DFT results

When Sn adatom on free-standing single-layer hexagonal BN with a four-atom vacancy (one N plus its three nearest neighbours) whose 6 rim atoms are singly H-terminated is calculated with r²SCAN+rVV10 (remark: not checked against measurements; assumes that the spin changes freely), the penetration barrier through the sheet from the landing site is 1.86 eV.
We ran r²SCAN+rVV10 on one F atom on free-standing monolayer h-BN with a divacancy (remark: r2SCAN+rVV10 missed the one such barrier measured; the atom falls into the opening, which then holds it; leaving the opening costs more) and found that its penetration barrier through the sheet from the landing site is 0.00 eV.
We ran rev-vdW-DF2 on r²SCAN+rVV10 geometries on lone rhodium atom on a free-standing one-layer 1T-HfSe$_{2}$ membrane with one missing Se atom in the top face (remark: not checked against measurements; may not be converged; leaving the opening costs more) and found that its penetration barrier from above, relative to the landing site is 1.01 eV and its penetration barrier from below, relative to the landing site is 0.81 eV.
When single Ru atom on suspended single-layer GaS with one V_S in the top face is calculated with r²SCAN+rVV10 (remark: not checked against measurements; a trap on the path costs more to leave; from below, a trap on the path costs more to leave; the highest hop lies on one face, not in the crossing; leaving the opening costs more), the penetration barrier from above, relative to the landing site is 2.96 eV and the penetration barrier from below, relative to the landing site is 0.08 eV.